Computed values

Crystal; Space group; Theory; Result
NbCu2Al; P63/mmc; PBEsol; formation energy -0.10 eV per atom
CaLaSe2; P4/mmm; LDA; "elastic constant C13 17.99 GPa; elastic constant C33 174.8 GPa; elastic constant C44 24.32 GPa; Poisson's ratio (Hill average) 0.261; longitudinal speed of sound in a polycrystal 4.791 km/s; transverse speed of sound in a polycrystal 2.724 km/s"